compound & system & functional & remark & result \\
\hline
B in the Σ5 (001) twist grain boundary of BCC Mo & most stable interstitial site, one solute atom per 0.99 nm² & r²SCAN & this method missed its lab check & segregation energy with respect to the interstitial solute in bulk Mo (negative if bound) -3.45 eV \\
H at the coincidence interface of Mo(110) with Ti-terminated TiN(111) & one solute atom per 0.98 nm², matched at 14:13 surface cells, rotated by 0.8°, TiN strained by 0.2% and -2.7% & r²SCAN & not checked against measurements; an idealized interface, with no sites tried inside the TiN & segregation energy at the most stable site, relative to an interstitial site in bulk Mo (negative = favorable segregation) -1.05 eV \\